NaK5O2Se in P4/mmm, #123 was studied in r2SCAN+rVV10, where its density-of-states mass of conduction electrons equals 0.51 mₑ, its effective density of states for electrons at T = 300 K equals 9.1e+18 cm^-3, its energy separation between the two lowest conduction bands equals 2.41 eV, its hole effective mass m_h* equals 4.6 mₑ, its m_h* (DOS) equals 12 mₑ and its N_V (300 K) equals 9.8e+20 cm^-3. Within r2SCAN+U, CrBaF7 in P21/c, #14 is found to have an enthalpy of formation of -2.96 eV/atom.